DFT results

r²SCAN predicts that a Ga atom (bonded to 4 O; 2.62 Å from the defect) at interstitial H (charge -1; as a hydroxyl; nearest metals Zn at 2.4 Å, Ga at 2.6 Å, In at 2.6 Å, In at 2.9 Å and Zn at 3.2 Å) in am-InGaZnO4 (remark: such values missed their lab check; a learned potential made the glass; it may ionize in a larger cell; metals trap two of the electrons, and in HSE06 such forms are almost never as stable as charge +1; includes a lasting rearrangement of the glass) has a gallium-71 quadrupolar coupling C_Q of -16.0 MHz and an electric field gradient asymmetry parameter of 0.41.